{"compound": "C6Si5Ti", "space_group": "#146", "method": "PBEsol", "theoretical smallest direct gap [eV]": 2.011}
{"compound": "Ca2Te3Zn", "space_group": "#164", "method": "HSE06", "theoretical smallest direct gap [eV]": 2.059, "hole mass (harmonic mean over directions) [m_e]": 0.332}
{"compound": "BrIO2Y2", "space_group": "#99", "method": "N12-SX", "theoretical smallest direct gap [eV]": 4.854}
{"compound": "B5N2PAs2", "space_group": "Cm", "method": "HSE06", "theoretical smallest direct gap [eV]": 1.932}
{"compound": "33R-SiC", "space_group": "R3m", "system": "+0.5% biaxial strain in the (11-20) plane", "method": "DD-r2SCANH", "theoretical smallest direct gap [eV]": 4.388, "experiment": "unstrained SiC (3C, F-43m): smallest direct gap 6.0 eV (298 K)"}
{"compound": "BeSTe2Zn2", "space_group": "#186", "system": "+3% isotropic strain within the (11-20) plane", "method": "PBEsol+D3(BJ)", "theoretical smallest direct gap [eV]": 0.190}
{"compound": "LuMgNO", "space_group": "#123", "system": "ε_biax = +3% in the (110) plane, all other strains zero", "method": "PBEsol", "theoretical smallest direct gap [eV]": 0.839}
{"compound": "AgAlS4Sn", "space_group": "#82", "system": "ε_biax = +1.6% in the (001) plane, all other strains zero", "method": "B1WC", "theoretical smallest direct gap [eV]": 2.777}